* ZnTe (F-43m), Al on Zn's site next to a vacancy of Zn, charge -1, Cs symmetry, atom: the defect's Al, with 4 Te as neighbours: DFT-r2SCAN Einstein frequency along the stiffest axis (all other atoms fixed) 308 cm-1, ν̃_E (intermediate-stiffness axis, all other atoms fixed) 274 cm-1, ν̃_E (softest axis, all other atoms fixed) 272 cm-1
* h-BN (P63/mmc), O on N's site next to O on N's site, at the measured lattice, charge -1, C1 symmetry, atom: the defect's O with the longer distance to its nearest B, with 2 B as neighbours: DFT-r2SCAN Einstein frequency along the stiffest axis (all other atoms fixed) 763 cm-1, ν̃_E (intermediate-stiffness axis, all other atoms fixed) 674 cm-1, ν̃_E (softest axis, all other atoms fixed) 385 cm-1
* cubic scandia (#206), Al_Sc–N_O center, charge 0, C1 symmetry, atom: the defect's Al, with 5 O and 1 N as neighbours: DFT-r2SCAN Einstein frequency along the stiffest axis (all other atoms fixed) 431 cm-1, ν̃_E (intermediate-stiffness axis, all other atoms fixed) 347 cm-1, ν̃_E (softest axis, all other atoms fixed) 309 cm-1
* alpha-quartz silica (#154), S_O–Fᵢ center, charge +1, C1 symmetry, atom: the defect's F, with 1 S, 7 O and 4 Si as neighbours: RPBE at r²SCAN's lattice Einstein frequency along the stiffest axis (all other atoms fixed) 626 cm-1
* zincblende zinc selenide (#216), Cl_Se–Hᵢ center, charge 0, C2v symmetry, atom: the defect's H, with 2 Zn as neighbours: DFT-r2SCAN Einstein frequency along the stiffest axis (all other atoms fixed) 1617 cm-1, ν̃_E (intermediate-stiffness axis, all other atoms fixed) 786 cm-1, ν̃_E (softest axis, all other atoms fixed) 611 cm-1
* alpha-gallium nitride, F_N–Ge_Ga center, charge +1, Cs symmetry, atom: the defect's F, with 3 Ga as neighbours: PBEsol at r²SCAN's lattice Einstein frequency along the stiffest axis (all other atoms fixed) 320 cm-1
* o-hafnia (#29), Hᵢ–Oᵢ center, charge -1, at a 3-fold site of O, C1 symmetry, atom: the defect's O, with 1 H, 3 Hf and 4 O as neighbours: DFT-r2SCAN Einstein frequency along the stiffest axis (all other atoms fixed) 909 cm-1, ν̃_E (intermediate-stiffness axis, all other atoms fixed) 576 cm-1, ν̃_E (softest axis, all other atoms fixed) 438 cm-1
* cubic indium phosphide (#216), V_P–Hᵢ center, charge 0, C2v symmetry, atom: the defect's H, with 2 In as neighbours: DFT-r2SCAN (remark: the cell may be too small; may depend on the cell's size and k-points) Einstein frequency along the stiffest axis (all other atoms fixed) 927 cm-1, ν̃_E (intermediate-stiffness axis, all other atoms fixed) 665 cm-1, ν̃_E (softest axis, all other atoms fixed) 593 cm-1
* 4H-SiC (P63mc), O on C's site next to Sc on Si's site, 4H polytype, charge -1, Cs symmetry, atom: the defect's O, with 2 Si and 1 Sc as neighbours: DFT-r2SCAN Einstein frequency along the stiffest axis (all other atoms fixed) 789 cm-1, ν̃_E (intermediate-stiffness axis, all other atoms fixed) 545 cm-1, ν̃_E (softest axis, all other atoms fixed) 331 cm-1
* 2H-aluminum nitride, Y_Al–Nᵢ center, charge +2, C1 symmetry, atom: the defect's N, with 1 N, 1 Al and 1 Y as neighbours: DFT-r2SCAN Einstein frequency along the stiffest axis (all other atoms fixed) 1308 cm-1, ν̃_E (intermediate-stiffness axis, all other atoms fixed) 471 cm-1, ν̃_E (softest axis, all other atoms fixed) 310 cm-1
* α-aluminum oxide (#167), Si_Al–V_Al center, charge +1, C3 symmetry, atom: the defect's Si, with 6 O as neighbours: HSE06 at r²SCAN's lattice (remark: the ground state's spin is unsure) Einstein frequency along the stiffest axis (all other atoms fixed) 535 cm-1
* zincblende gallium phosphide, Si_Ga–Hᵢ center, charge 0, C3v symmetry, atom: the defect's H, with 1 Si as neighbours: DFT-r2SCAN Einstein frequency along the stiffest axis (all other atoms fixed) 1804 cm-1, ν̃_E (intermediate-stiffness axis, all other atoms fixed) 951 cm-1, ν̃_E (softest axis, all other atoms fixed) 951 cm-1
* beta-Ga2O3 (C2/m), Be on Ga's site next to Zr on Ga's site, charge 0, at a 4-fold site of Ga and a 6-fold site of Ga, C1 symmetry, atom: the defect's Be, with 4 O as neighbours: PBEsol at r²SCAN's lattice Einstein frequency along the stiffest axis (all other atoms fixed) 689 cm-1
* wurtzite zinc oxide, Mg_Zn–Si_Zn center, charge +2, Cs symmetry, atom: the defect's Si, with 4 O as neighbours: DFT-r2SCAN (remark: further local modes may be missing) Einstein frequency along the stiffest axis (all other atoms fixed) 620 cm-1, ν̃_E (intermediate-stiffness axis, all other atoms fixed) 620 cm-1, ν̃_E (softest axis, all other atoms fixed) 609 cm-1
* cubic diamond (carbon), Al_C–O_C center, charge 0, Cs symmetry, atom: the defect's O, with 2 C and 1 Al as neighbours: HSE06 at r²SCAN's lattice Einstein frequency along the stiffest axis (all other atoms fixed) 896 cm-1
* CuAu-I ordered In₀.₅Ga₀.₅As (#115), Hᵢ–Hᵢ center, In and Ga in alternate (001) planes (the real alloy is mostly random), charge 0, Cs symmetry, atom: one of the defect's two H, with 1 H as neighbours: DFT-r2SCAN Einstein frequency along the stiffest axis (all other atoms fixed) 3001 cm-1, ν̃_E (intermediate-stiffness axis, all other atoms fixed) 440 cm-1, ν̃_E (softest axis, all other atoms fixed) 426 cm-1